Simulation summary

alpha-Al2O3, Os replacing Al, charge 0, spin 1/2, about C3 symmetry, nucleus: Al with 6 O at 1.84 to 2.03 Å, 2.69 Å from the atom with the most spin; DD-PBE0 on HSE06 geometries; ²⁷Al C_Q 4.66 MHz; N↑ − N↓ in the atom's Voronoi cell 0.002 electrons
wurtzite AlN in P63mc, Ti on Al's site next to interstitial H, charge +1, spin 1/2, about Cs symmetry, nucleus: Al with 4 N at 1.87 to 1.89 Å, 3.16 Å from the atom with the most spin, mean of 2 alike; DD-PBE0 on HSE06 geometries (remark: this charge is never the stable one); ²⁷Al C_Q -2.25 MHz; N↑ − N↓ in the atom's Voronoi cell 0.004 electrons